monoclinic HfO2 (P21/c), Zr on Hf's site next to interstitial N, charge 0, spin 1/2, about C1 symmetry, nucleus: Zr with 7 O at 2.05 to 2.32 Å and 1 N at 2.73 Å, part of the defect, 2.73 Å from the atom with the most spin
functional: r2SCAN on HSE06 geometries
remark: this charge is never the stable one; the isotropic part is numerically unsure by about 3 MHz; the isotropic part lacks core polarization; in a test radical the isotropic part was over 25% off the all-electron value
⁹¹Zr isotropic hyperfine coupling constant: 5.92 MHz